Computed values

- Pt3Cu4 [R3m], at the lattice parameters of Ni3Cu4: DFT (PBEsol) average nearest-neighbor distance 2.415 angstrom, mean bond length between the Pt site and its 12 nearest neighbours 2.535 angstrom
- Y6AsS4 [Cmcm], at the lattice parameters of Sc6AsS4: DFT (PBEsol) average nearest-neighbor distance 2.538 angstrom, average first-shell bond length around the Y site 2.599 angstrom
- IrSn2 [Fm-3m], +1.6% (001) biaxial strain, out-of-plane dimension fixed: r2SCAN meta-GGA average nearest-neighbor distance 2.790 angstrom, distance from iridium to the closest atom in its first coordination shell 2.790 angstrom, longest Ir bond length in the first coordination shell 2.790 angstrom
- MgSn5Se6 [C2/m], sheared by +3.6% between the [100] and [010] axes: HSE06 hybrid DFT average nearest-neighbor distance 2.824 angstrom, distance from selenium to the closest atom in its first coordination shell 2.734 angstrom, longest Se bond length in the first coordination shell 3.306 angstrom
- SrCaMgSi7 [P-4m2], at the lattice parameters of SrCaMgGa7: r2SCAN meta-GGA average nearest-neighbor distance 2.667 angstrom, average first-shell bond length around the Si site 2.567 angstrom
- RbCrVCl6 [P-31c], +1.5% (0001) biaxial strain, out-of-plane dimension fixed: HSE06 hybrid DFT average nearest-neighbor distance 2.495 angstrom, distance from chlorine to the closest atom in its first coordination shell 2.370 angstrom, longest Cl bond length in the first coordination shell 2.508 angstrom
- TaPd7 [I4/mmm], +3% (110) biaxial strain, out-of-plane dimension fixed: r2SCAN meta-GGA average nearest-neighbor distance 2.774 angstrom, distance from palladium to the closest atom in its first coordination shell 2.766 angstrom, longest Pd bond length in the first coordination shell 2.928 angstrom
- LaBiO3 [P-3m1], on the lattice of YBiO3: r2SCAN meta-GGA average nearest-neighbor distance 2.344 angstrom, mean bond length between the La site and its 4 nearest neighbours 2.315 angstrom
- ordered Ni3Te0.5Se3.5 [Cm], at the lattice parameters of Pd6TeSe7: r2SCAN+rVV10 average nearest-neighbor distance 2.402 angstrom, mean bond length between the Ni site and its 6 nearest neighbours 2.459 angstrom
- HgCd3Se3Te [P3m1], at the lattice parameters of HgZn3Se3Te: r2SCAN meta-GGA average nearest-neighbor distance 2.537 angstrom, mean bond length between the Cd site and its 4 nearest neighbours 2.536 angstrom
- Ga2Al2PAs3 [P3m1], +2% uniaxial strain along [0001], other dimensions held: HSE06 hybrid DFT average nearest-neighbor distance 2.440 angstrom, distance from phosphorus to the closest atom in its first coordination shell 2.413 angstrom, longest P bond length in the first coordination shell 2.420 angstrom
- Pb3STe2 [Immm], +3% (010) biaxial strain, out-of-plane dimension fixed: HSE06 hybrid DFT average nearest-neighbor distance 3.146 angstrom, distance from lead to the closest atom in its first coordination shell 3.094 angstrom, longest Pb bond length in the first coordination shell 3.374 angstrom
- VSeS [R-3m], at the lattice parameters of TaSeS: r2SCAN+D3(BJ) average nearest-neighbor distance 2.451 angstrom, mean bond length between the V site and its 6 nearest neighbours 2.451 angstrom
- WRu5 [P-62m], at the lattice parameters of WAu5: DFT (PBEsol) average nearest-neighbor distance 2.827 angstrom, mean bond length between the Ru site and its 12 nearest neighbours 2.864 angstrom
- SrBi2PbO6 [R3], at the lattice parameters of SrBi2TiO6: r2SCAN meta-GGA average nearest-neighbor distance 2.211 angstrom, mean bond length between the Pb site and its 6 nearest neighbours 2.175 angstrom
- Mo [Im-3m], +2.4% uniaxial strain along [001], other dimensions held: r2SCAN meta-GGA average nearest-neighbor distance 2.753 angstrom, distance from molybdenum to the closest atom in its first coordination shell 2.753 angstrom, longest Mo bond length in the first coordination shell 2.753 angstrom
- NiIr2Si2 [P-3m1], at the lattice parameters of RuIr2Si2: DFT (PBEsol) average nearest-neighbor distance 2.402 angstrom, mean bond length between the Ni site and its 6 nearest neighbours 2.481 angstrom
- LaNiSn2 [Cmcm], +1.6% biaxial strain in the (001) plane, other dimensions held: r2SCAN meta-GGA average nearest-neighbor distance 2.765 angstrom, distance from nickel to the closest atom in its first coordination shell 2.512 angstrom, longest Ni bond length in the first coordination shell 2.621 angstrom
- 1T-HfTe2 [P-3m1], sheared by +1.2% between the [11-20] and [0001] axes: r2SCAN+D3(BJ) average nearest-neighbor distance 2.876 angstrom, distance from tellurium to the closest atom in its first coordination shell 2.876 angstrom, longest Te bond length in the first coordination shell 2.879 angstrom
- Sc2InAl2N5 [P-1], at the lattice parameters of Sc2InGa2N5: r2SCAN meta-GGA average nearest-neighbor distance 2.098 angstrom, mean bond length between the Al site and its 6 nearest neighbours 2.159 angstrom
- CaLaIrAu [Amm2], on the lattice of CaLaIrNi: DFT (PBEsol) average nearest-neighbor distance 2.823 angstrom, mean bond length between the Au site and its 2 nearest neighbours 2.744 angstrom
- La4SiGeBr4 [P2/m], sheared by +2.4% between the [100] and [010] axes: HSE06+D3 average nearest-neighbor distance 3.055 angstrom, distance from lanthanum to the closest atom in its first coordination shell 3.032 angstrom, longest La bond length in the first coordination shell 3.098 angstrom
- MnNi2Li [Fm-3m], on the lattice of MnPd2Li: DFT (PBEsol) average nearest-neighbor distance 2.603 angstrom, mean bond length between the Ni site and its 8 nearest neighbours 2.603 angstrom
- ordered HgSe0.8Te0.2 [P3m1], under uniaxial strain of -1.5% in the [0001] direction, other dimensions fixed: r2SCAN meta-GGA average nearest-neighbor distance 2.683 angstrom, distance from tellurium to the closest atom in its first coordination shell 2.782 angstrom, longest Te bond length in the first coordination shell 2.839 angstrom